When ordered RhAl0.5Ga0.5 (P21) is calculated with revTPSS (remark: doubtful: it includes the strain energy of another functional's geometry), the ΔE_mix vs. P213 RhAl and P213 RhGa is -1.124 meV per atom.